Calculated properties

r²SCAN gives Ti3Sc5N8 (R-3m) a shear modulus μ of 189 GPa and a modulus of elasticity of 450 GPa. r²SCAN predicts that HgPt (P4/mmm) has a shear modulus μ of 36 GPa and a modulus of elasticity of 101 GPa. r2SCAN+U gives Mo3LuLiO8 (P63mc) a shear modulus μ of 76 GPa and a modulus of elasticity of 197 GPa. r²SCAN gives Nb2CaCN2 (P-3m1) a shear modulus μ of 167 GPa and a modulus of elasticity of 404 GPa. r²SCAN predicts that Ac8Y7TmO24 (P-1) has a shear modulus μ of 67 GPa and a modulus of elasticity of 174 GPa. r²SCAN predicts that Ti2LaSrO5N (Pc) has a shear modulus μ of 89 GPa and a modulus of elasticity of 228 GPa. r²SCAN gives InKSb4 (Pnma) a shear modulus μ of 14 GPa and a modulus of elasticity of 35 GPa. r²SCAN predicts that Heusler Co2HfSn (Fm-3m) has a shear modulus μ of 93 GPa and a modulus of elasticity of 236 GPa. r²SCAN predicts that Fe2Pr2O3S2 (I4/mmm) has a shear modulus μ of 49 GPa and a modulus of elasticity of 126 GPa. GGA-PBEsol predicts that Si3C4P (P-43m) has a shear modulus μ of 144 GPa and a modulus of elasticity of 356 GPa. r²SCAN predicts that CrBeLuO4 (Pnma) has a shear modulus μ of 68 GPa and a modulus of elasticity of 180 GPa. r²SCAN gives Mg12La (I4/mmm) a shear modulus μ of 32 GPa and a modulus of elasticity of 75 GPa. r2SCAN+rVV10 gives NF3·HF (Cm) a shear modulus μ of 5 GPa and a modulus of elasticity of 13 GPa. r²SCAN gives VLu3O7 (C2/m) a shear modulus μ of 49 GPa and a modulus of elasticity of 130 GPa. r²SCAN gives V2MnN3 (Cmcm) a shear modulus μ of 185 GPa and a modulus of elasticity of 455 GPa. r²SCAN gives Be3AgCu5Ti (P4mm) a shear modulus μ of 58 GPa and a modulus of elasticity of 152 GPa. r²SCAN gives Tl8Cd3Zn9Te16 (P1) a shear modulus μ of 17 GPa and a modulus of elasticity of 43 GPa. GGA-PBEsol predicts that ZnRh2Th (P4/mmm) has a shear modulus μ of 40 GPa and a modulus of elasticity of 110 GPa. r²SCAN predicts that SnSe (P213) has a shear modulus μ of 8 GPa and a modulus of elasticity of 18 GPa. Measurements on SnSe (α, Pnma) find a shear modulus of 16 GPa and a Young's modulus of 39 GPa. r²SCAN gives cristobalite-type PON (I212121) a shear modulus μ of 60 GPa and a modulus of elasticity of 133 GPa. r²SCAN gives VScO4 (P2/c) a shear modulus μ of 44 GPa and a modulus of elasticity of 121 GPa. r2SCAN+rVV10 gives cristobalite-type BPO4 (I-4) a shear modulus μ of 67 GPa and a modulus of elasticity of 150 GPa. r2SCAN+U gives perovskite TiFeO3 (Pnma) a shear modulus μ of 96 GPa and a modulus of elasticity of 252 GPa. r2SCAN+rVV10 gives Mg3K2Te4 (Pm) a shear modulus μ of 10 GPa and a modulus of elasticity of 25 GPa. r²SCAN gives ScRu4Si3 (R-3m) a shear modulus μ of 113 GPa and a modulus of elasticity of 294 GPa. r²SCAN predicts that Sc3Ga4O10 (R-3m) has a shear modulus μ of 57 GPa and a modulus of elasticity of 143 GPa. r²SCAN predicts that Ru3MoB8 (Pmm2) has a shear modulus μ of 228 GPa and a modulus of elasticity of 548 GPa. r²SCAN gives WPbO4 (I41/amd) a shear modulus μ of 16 GPa and a modulus of elasticity of 46 GPa. r2SCAN+rVV10 gives Os2O3Br4 (Pmmm) a shear modulus μ of 41 GPa and a modulus of elasticity of 100 GPa. r²SCAN predicts that Hf4NH5 (R3m) has a shear modulus μ of 58 GPa and a modulus of elasticity of 158 GPa. r²SCAN predicts that Fe3MgCaSi3N8 (P-4) has a shear modulus μ of 75 GPa and a modulus of elasticity of 198 GPa. r²SCAN predicts that InYCaBaTe4 (P2/m) has a shear modulus μ of 19 GPa and a modulus of elasticity of 49 GPa.